Computed values

| crystal | system | theory | remark | harmonic vibrational wavenumber ν̃ [cm⁻¹] |
|---|---|---|---|---|
| (101)-oriented alpha-cristobalite SiO2 with 4.9 Q3 Si-OH surface sites per nm² | band of the O-H stretch of weakly hydrogen-bonded OH bonded to Al and Si (one mode per cell) at the reacting site before the step Al-O-H* + HfCl4 → Al-O-HfCl3* + HCl (earlier: AlMe3 monomer binds at O-H and loses Me as CH4, then H2O replaces the grafted group's Me with OH, releasing CH4 (twice)), cell area 1.6 nm² | PBEsol | such values missed their lab check in r2SCAN+rVV10 | 3304 |